Simulation summary

formula	symmetry	case	theory	result
Ni3Sb(100) surface	Pmmn	8.6 Å film	vdW-DF2	work function 4.54 eV
Si2GeC	Cm	-	PBEsol	density of states within about 0.4 eV of the Fermi level 0.149 states/eV per atom; energy of mixing from SiGe and SiC in the P63mc structure 401.1 meV/atom
HfZr2N3	I4/mmm	-	MACE-MPA-0 (machine-learned potential)	lowest optical phonon at the zone centre (negative if imaginary) 106.6 cm⁻¹
ZnS	-	(110) film, about 10 Å thick, with Se for the outermost S	HSEsol	theoretical band gap 3.18 eV
rock-salt zirconium nitride	-	neutral zirconium vacancy defect, 32-atom cell, Zr-rich	PBE	defect formation energy 2.99 eV
SiSSe	P3m1	sheet, 4 layers	HSE03	theoretical band gap 0.52 eV
Nb3MoCN2(100) surface	I4mm	6.5 Å film	PBEsol	surface energy 1.80 J/m2
Pd2BiSb(11-20) surface	P-6m2	4.2 Å film	r²SCAN+rVV10	density of states within about 0.2 eV of the Fermi level 0.549 states/eV per atom